Crystal  Space group  Case  Method  Remark  Result
gaseous YCl3(SMe2)  -  name: trichloro(dimethyl sulfide)yttrium  ωB97M-V//ωB97X-D3(BJ)  -  S 3p share of the orbital emptied by vertical ionization 76 %; H 1s share of the orbital emptied by vertical ionization 11 %; root-mean-square radius of the orbital emptied by vertical ionization 1.6 Å
2×1-reconstructed Si(100) slab with both atoms of every dimer singly Cl-terminated  -  C atom (in C2HF3O2; bonded to 3 F and C) of reacted CF3COOH (inserted into a surface Si-Si bond), areal coverage of 0.85 per square nanometer  r²SCAN on r²SCAN+rVV10 geometries  other products may be lower; less sure, as electrons probably drifted into a level that the hole pulls down  Bader charge of C (with the core hole, counting its charge) 0.90 e; adsorbate's gain of Bader electrons with the core hole (which overstates the charge transfer) 0.24
Al(C₂H₅)₃F(a) → Al(C₂H₅)₃(a) + F(a) on the Al-terminated (110) face of Al₃Ta  -  -  RPBE//rev-vdW-DF2  this method puts whole depositions too far uphill  reaction energy (each species adsorbed separately) 0.45 eV
a single Cu adatom on Co(0001) with a quarter monolayer of I  -  -  transition-state theory on RPBE  not checked against measurements; a lower route may have been missed; the added element's arrangement is assumed; the prefactor is assumed, and may be tenfold off  rate per path of hopping in the easiest direction (25 °C) 4.7e+06 s⁻¹; rate per path of hopping in the easiest direction (100 °C) 1e+08 s⁻¹; rate per path of hopping in the easiest direction (250 °C) 3.5e+09 s⁻¹; rate per path of hopping in the easiest direction (400 °C) 2.7e+10 s⁻¹
ordered In₀.₁₂₅Al₀.₈₇₅N  #8  Au_Al, chemically ordered alloy, 4b site, 4 N neighbors, mean bond length 1.90 Å  r²SCAN with HSE06 band edges  spin-orbit coupling matters here, and is left out; less sure for a partly filled d or f shell; a lower state may be missing; the host's gap may be too narrow  transition level above valence band (+1/0) 1.11 eV; transition level below conduction band (+1/0) 3.42 eV; transition level above valence band (0/-1) 1.89 eV; transition level below conduction band (0/-1) 2.64 eV
gas-phase reaction CH3CHCHCCH → CH3CHCCCH + H  -  -  r²SCAN+rVV10//PBE0-D3(BJ)  not checked against measurements  reaction enthalpy at 298 K 387.2 kJ/mol
amorphous InGaZnO_x (In/Ga/Zn molar ratio 3/1/2)  -  Ga atom (bonded to 4 O; 2.49 Å from the defect) at an O vacancy holding two H (charge +2; as one H on metal and a hydroxyl; the missing O was bonded to 2 In, 1 Ga and 1 Zn; nearest metals In at 2.0 Å, In at 2.2 Å, Ga at 2.2 Å, Zn at 2.9 Å and Ga at 3.4 Å)  HSE06 on r²SCAN geometries  such values missed their lab check; a learned potential made the glass  quadrupole coupling C_Q of ⁷¹Ga -12.5 MHz
Ta(NH)Cl₂ on N-terminated ε-TaN(101̄1)  -  -  rev-vdW-DF2  some starts fell apart, so it may be short-lived  N-H bond length within the adsorbate 1.03 Å
second transition state in the aqueous cleavage of the Si-N bond of Si(OH)3-NH2 (a cluster model of silicon nitride) by acetic acid  -  3 further explicit waters, etchant at 1 mol/L, associative path; at this point: Si-N breaks  ωB97M-V/SMD//B3LYP-D4  -  Si-N Wiberg bond order (bond to the leaving group) 0.17; intrinsic atomic orbital charge on the central Si 1.89 e; intrinsic atomic orbital charge on the leaving N -0.83 e
bimolecular gas-phase abstraction step H + MoOCl₃ → MoOCl₂ + HCl  -  -  ωB97X-D3(BJ)  -  Hirshfeld charge on the Mo in the first product 0.73 e; H-Cl distance (new bond in the second product) 1.28 Å; H-Cl Mayer bond order (new bond in the second product) 0.99
GaMe3 adsorbed on diamond(100)-(2×1), with one H on each dimer atom  -  coverage 0.99 per nm², intact  r²SCAN+rVV10  -  shortest nonbonded distance from adsorbate Ga to surface H 2.65 Å
splitting of SiH₃-OH at its Si-O bond by H₃PO₄ with water as the solvent  -  3 extra explicit H2O, [etchant] = 1 M, associative pathway  DLPNO-CCSD(T)/CBS//B3LYP-D4 plus ωB97M-V/SMD solvation  this method missed its lab check; the change with temperature is unreliable  log10 of the Eyring rate per bond in s⁻¹ (80 °C, 1 mol/L of etchant) 0.6; log10 of the Eyring rate per bond in s⁻¹ (160 °C, 1 mol/L of etchant) 1.2
amorphous Al2O3 with 7.2 OH per nm²  -  reaction WF6 → WF5* + F* at a full inhibitor layer of aniline (bound by aniline + OH* → C6H6N* + H2O; 4.5 per nm²), 1.11 nm² cell, gas at 10 Pa  transition-state theory on HSE06-D3(BJ)//r²SCAN+rVV10  not checked against measurements; a higher saddle may lie on the way; one patch of a glass that a learned potential made; the slab has a lower form; with estimated vibrations  log10 of the rate constant of the reaction from the adsorbed state in s⁻¹ (400 °C) -8.9
4H-SiC  P63mc  P on Si's site next to a vacancy of Si, 4H polytype, charge -3, on the Si site with 4 C at 1.88 to 1.89 Å and the Si site with 4 C at 1.89 to 1.90 Å, atom: C with 1 P at 1.69 Å and 2 Si at 1.81 Å, 1.7 Å from the defect  PBEsol ΔSCF on r²SCAN geometries  such values missed their lab check  core-level C 1s binding-energy shift (relative to the same site in the perfect crystal) -2.00 eV; core-level C 1s binding-energy shift (relative to the mean over C's sites in the perfect crystal) -2.03 eV
amorphous InGaZnO_x (In/Ga/Zn molar ratio 1/1/2)  -  In atom (bonded to 5 O; to 6 O without the defect; 2.42 Å from the defect) at an O vacancy (charge +2; the missing O was bonded to 1 In, 1 Ga and 2 Zn; nearest metals Zn at 2.4 Å, In at 2.4 Å, Zn at 2.6 Å, Ga at 2.8 Å and Ga at 3.6 Å)  r²SCAN  not checked against measurements; a learned potential made the glass; includes a lasting rearrangement of the glass; without the cell's charged background, about 0.2 eV higher per unit of positive charge; with the core hole its sign may differ  initial-state In 1s binding-energy shift (relative to its element's mean in the defect-free film) -0.04 eV; initial-state In 1s binding-energy shift (relative to the same atom without the defect) 0.19 eV
aqueous cleavage of the Si-N bond of SiF3-NHSiH3 (a cluster model of silicon nitride) by water (helped by NH4⁺)  -  3 extra explicit H2O, [etchant] = 1 M, associative pathway  LC-ωPBE-D3(BJ)/SMD//B3LYP-D4  this method missed its lab check; the change with temperature is unreliable; ωB97M-V's Si-N barriers are far below those from measured etch rates  log10 of the Eyring rate per bond in s⁻¹ (80 °C, 1 mol/L of etchant) 6.3
initially bare Al(110), after adsorbing 6.7 I per nm²  -  removal of one surface atom as AlI3(g), 0.90 nm² cell  rev-vdW-DF2//r²SCAN+rVV10  not checked against measurements; an upper bound  removal energy (at the easiest site found, with any ligands taken from the surface) 1.61 eV
gaseous SnCl3(OtBu)⁺  -  doublet, cation of: (tert-butoxo)trichlorotin  ωB97X-D3(BJ)  the ion is at best metastable  zero-point energy 3.484 eV
beryllium-doped HfO₂ in the polar Pca2_1 phase, Be on 3.12% of cation sites with compensating V_O on 1.56% of O sites  -  (001) film, -2% biaxial strain, one Hf₃₁BeO₆₃ SQS  LDA  not checked against measurements  lattice constant a 5.078 Å; lattice constant b 4.892 Å; lattice constant c 5.060 Å
the gas-phase dissociative electron attachment e⁻ + MoCl4(NCMe) → MoCl4⁻ + MeCN  -  NCMe: acetonitrile  PBE0-D3(BJ)//ωB97X-D3(BJ)  not checked against measurements  thermochemical threshold energy at 0 K -1.87 eV
amorphous HfO₂ with 6.7 OH per 100 Å² of surface  -  (cyclopentadienyl)tris(dimethylamido)hafnium adsorbed on a full inhibitor layer of hexanethiol (bound by HexSH + OH* → C6H13S* + H2O; 4.2 per nm²), less one molecule per cell,, slab cell with a surface area of 1.19 nm²  optB88-vdW//r²SCAN+rVV10  not checked against measurements; one patch of a glass that a learned potential made; the reference layer relaxed to a lower form  molecular adsorption energy (negative if bound) -1.26 eV
polar orthorhombic (Pca21) HfO2 with Si on 6.25% of the cation sites  -  (111) film at +1% biaxial strain, one quasi-random Hf30Si2O64 cell, uniform polarization reversal with oxygen crossing the cation planes, through Pbcm  HSE06 on r²SCAN+rVV10 geometries  -  calculated band gap (at the transition state) 5.63 eV
zinc-blende Ge₀.₅Si₀.₅  -  N_Ge, ordered model, neutral, 1 unpaired electron, N relaxed off the site, 1e20 defects/cm³, 300 K, relaxation-time approximation  PBEsol (partly with r²SCAN force constants) + T-matrix and Boltzmann transport  the same calculation in r2SCAN missed its lab check; leaves out scattering by the defect's spin or reorientation; from a small supercell, whose images affect the defect strongly; the real, disordered material conducts heat much less well  phonon frequency (below which 50% of the heat is carried) 1.2 THz; phonon mean free path (below which 50% of the heat is carried) 910 nm
a free-standing (100) film of 6 cation layers cut from rock salt (Fm-3m) AlN  -  bare  HSE06 on r²SCAN+rVV10 geometries  not checked against measurements  surface energy (mean of both faces) 1.49 J/m²; energy relative to the bulk wurtzite (P63mc) phase 564.8 meV per cation; energy of the crystal that it was cut from relative to the bulk wurtzite (P63mc) phase 313.3 meV per cation; magnitude of the difference between its faces' vacuum levels 0.01 eV